DFT results

YCuOTe (P4/nmm), (101) surface, ending in Y over CuO by r²SCAN → outward shift δz of outer Y atoms with respect to mid-slab -0.32 Å
(010)-oriented Ba2Ca3Mg2 surface (Cmmm), terminated by Ba over Mg by r²SCAN → outward shift δz of outer Ba atoms with respect to mid-slab -0.01 Å
BaAu2S2 (I41/amd), (103) surface, ending in half a plane of Au over S by r2SCAN+rVV10 → outward shift δz of outer Au atoms with respect to mid-slab -1.11 Å
Pd3As (I-4), (100) surface, ending in Pd over As by r²SCAN → outward shift δz of outer Pd atoms with respect to mid-slab -0.26 Å
(021)-oriented CdCsTe3Tm surface (Cmcm), terminated by half a layer of Tm over Te by r2SCAN+rVV10 → outward shift δz of outer Tm atoms with respect to mid-slab -0.66 Å
(110)-oriented RhSr2 surface (Fm-3m), terminated by RhSr2 over RhSr2 by r²SCAN → outward shift δz of outer Sr atoms with respect to mid-slab 0.03 Å, outward shift δz of outer Rh atoms with respect to mid-slab -0.26 Å
RhSbO4 (I41md), (100) surface, ending in O over RhSbO2 by r²SCAN → outward shift δz of outer O atoms with respect to mid-slab 0.00 Å
Cr4GeTe8 (F-43m), (110) surface, ending in Te (out of CrTe2) over CrTe (out of CrTe2) and Cr2GeTe4 by r2SCAN+rVV10 → outward shift δz of outer Te atoms with respect to mid-slab -0.11 Å
(10-10)-oriented SnTi2 surface (P6_3/mmc), terminated by TiSn over 2 Ti by r²SCAN → outward shift δz of outer Ti atoms with respect to mid-slab -0.06 Å, outward shift δz of outer Sn atoms with respect to mid-slab 0.15 Å
α-AgF2 (Pbca), (100) surface, ending in half a plane of Ag over F by r²SCAN → outward shift δz of outer Ag atoms with respect to mid-slab -0.92 Å
(110)-oriented InNOZn surface (Pmc2_1), terminated by InNOZn over InNOZn by r²SCAN → outward shift δz of outer Zn atoms with respect to mid-slab -0.24 Å, outward shift δz of outer N atoms with respect to mid-slab 0.28 Å, outward shift δz of outer O atoms with respect to mid-slab -0.08 Å, outward shift δz of outer In atoms with respect to mid-slab -0.36 Å
(0001)-oriented Ca5Sb3 surface (P6_3/mcm), terminated by half a layer of Ca over Ca3Sb3 by r2SCAN+rVV10 → outward shift δz of outer Ca atoms with respect to mid-slab -0.14 Å
(01-12)-oriented Al2C3Hf5 surface (R-3m), terminated by Al over Hf, Hf, C and HfC by r²SCAN → outward shift δz of outer Al atoms with respect to mid-slab -0.58 Å
(110)-oriented C surface (Fd-3m), terminated by half a layer of C over C by r²SCAN → outward shift δz of outer C atoms with respect to mid-slab -0.13 Å
Al(IO3)3 (P63), (11-20) surface, ending in O over IO, half a plane of O, O, 2 I, half a plane of O, O, O and O by r²SCAN → outward shift δz of outer O atoms with respect to mid-slab -1.32 Å
Ni2V2O7 (P21/c), (100) surface, ending in O over O by r2SCAN+U → outward shift δz of outer O atoms with respect to mid-slab 0.02 Å
(001)-oriented La2N6SrTa2 surface (I4/mmm), terminated by N over La by r²SCAN → outward shift δz of outer N atoms with respect to mid-slab -0.01 Å
(10-10)-oriented D019 MoRh3 surface (P6_3/mmc), terminated by 2 Rh over MoRh by r²SCAN → outward shift δz of outer Rh atoms with respect to mid-slab -0.08 Å
CuAlTeSe (Cc), (010) surface, ending in AlTeSe over Cu by r²SCAN → outward shift δz of outer Se atoms with respect to mid-slab 0.31 Å, outward shift δz of outer Te atoms with respect to mid-slab 0.08 Å, outward shift δz of outer Al atoms with respect to mid-slab -0.73 Å
(100)-oriented La2SSe2 surface (Cmc2_1), terminated by La2SSe2 over La2SSe2 by r2SCAN+rVV10 → outward shift δz of outer S atoms with respect to mid-slab 0.55 Å
(110)-oriented AgAuF6Pd surface (P4_2nm), terminated by F over 2 F by r²SCAN → outward shift δz of outer F atoms with respect to mid-slab 0.04 Å
(10-11)-oriented Ba2H3I surface (P-3m1), terminated by half a layer of H over H and Ba2I by r²SCAN → outward shift δz of outer H atoms with respect to mid-slab -0.63 Å
(001)-oriented BaNiS2 surface (P4/nmm), terminated by S over Ba by r²SCAN → outward shift δz of outer S atoms with respect to mid-slab 0.01 Å
Zn2SiO5 (Imm2), (100) surface, ending in 2 Zn over 2 O by r²SCAN → outward shift δz of outer Zn atoms with respect to mid-slab -1.45 Å
(0001)-oriented AuPd2Sr6 surface (P-31m), terminated by half a layer of Au over 3 Sr by r²SCAN → outward shift δz of outer Au atoms with respect to mid-slab -0.11 Å
In2O3 (Pbcn), (010) surface, ending in O over 2 O by r²SCAN → outward shift δz of outer O atoms with respect to mid-slab -0.05 Å
Mg2Zn3SeS4 (I-4m2), (100) surface, ending in Mg2Zn3SeS4 over Mg2Zn3SeS4 by r²SCAN → outward shift δz of outer Mg atoms with respect to mid-slab -0.27 Å, outward shift δz of outer Zn atoms with respect to mid-slab -0.51 Å, outward shift δz of outer Se atoms with respect to mid-slab 0.37 Å
(10-11)-oriented GdKS2 surface (R-3m), terminated by half a layer of K over S by r2SCAN+rVV10 → outward shift δz of outer K atoms with respect to mid-slab 0.06 Å
(-112)-oriented O14P4Rh2Sr surface (P-1), terminated by O over half a layer of O and O by r²SCAN → outward shift δz of outer O atoms with respect to mid-slab -0.43 Å
Hf3Cu4Si4 (Immm), (100) surface, ending in Hf3Cu4Si4 over Hf3Cu4Si4 by r²SCAN → outward shift δz of outer Cu atoms with respect to mid-slab -0.02 Å, outward shift δz of outer Si atoms with respect to mid-slab 0.12 Å
(100)-oriented As4Ba5 surface (Cmce), terminated by As over 2 Ba by r2SCAN+rVV10 → outward shift δz of outer As atoms with respect to mid-slab -0.17 Å
(100)-oriented C15H12CoN6O3 surface (P-1), terminated by N (out of CNH2) over N, C (out of C3NH), C, C, 2 C, H, C2NH (out of C3NH), C, C, NH, CH2 (out of CNH2) and H by r2SCAN+rVV10 → outward shift δz of outer N atoms with respect to mid-slab -2.23 Å